Simulation summary

Q: What does r2SCAN give for Zn2Au3Pd3 (space group P-62m) (remark: metallic, and in good metals electrons carry most of the heat)?
A: The B/G is 3.59, the longitudinal sound velocity is 3.90 km s⁻¹, the shear sound velocity is 1.76 km s⁻¹, the mean sound speed is 1.98 km s⁻¹, the Debye temperature θD is 236 K and the minimal lattice thermal conductivity (k_min) is 0.66 W/m·K.

Q: What does r2SCAN give for ordered ZnSe0.5S0.5 (space group P3m1)?
A: The average atomic basin volume of zinc from Bader analysis is 13.8 Å³, the average atomic basin volume of selenium from Bader analysis is 29.7 Å³ and the average atomic basin volume of sulfur from Bader analysis is 27.2 Å³.

Task: estimate the r2SCAN result for SnGa3Ag4Ca2 (space group P-4m2).
Answer: ρ × λ (worst axis) 41.0 ×10⁻¹⁶ Ω m²

Task: estimate the r2SCAN result for Zr3Rh5 (space group Cmmm).
Answer: lightness in the CIE L*a*b* color space 77, CIELAB a* 2, yellowness (b*) 0.00 and CIELAB chroma C* 2

Q: What does r2SCAN + SOC give for HgK6Se4 (space group P6_3mc)?
A: The valence-band spin splitting is 13 meV, the k-linear spin-splitting coefficient of the valence band is 0.13 eV Å and the SOC-induced conduction-band spin splitting is 0.00 meV.

Task: estimate the r2SCAN result for ordered Ba1.5Sr0.5Mg (space group P4mm).
Answer: formation energy 0.0 eV atom⁻¹

Q: What does r2SCAN give for Ga2Ni9Cr (space group P4/mmm)?
A: The minimum Cr–Ni interatomic distance is 2.47 Å, the distance between nearest nickel atoms is 2.47 Å and the minimum Ni–Ga interatomic distance is 2.49 Å.

Task: estimate the GW (G₀W₀@r2SCAN) result for CaSeO4 (calcium selenate) (space group Cmce).
Answer: calculated minimum direct energy gap 7.60 eV, quasiparticle weight at the valence band maximum 0.79, renormalisation factor Z at the conduction-band minimum 0.84, bandgap calculated with spin–orbit coupling (SOC) 7.34 eV and calculated direct band gap with SOC 7.60 eV